First-principles data

| formula | symmetry | functional | result |
|---|---|---|---|
| Mg2 Nb2 Ni1 O8 | C2/c, No. 15 | r2SCAN+U | theoretical least direct gap slope with log volume 3.49 eV; log moment slope with log volume -0.03; hydrostatic bulk modulus 155 GPa |
| Y2RhIr | P4/mmm | r2SCAN | resistivity times mean free path along worst axis 27.3 ×10⁻¹⁶ Ω m²; spin polarisation of current 7 % |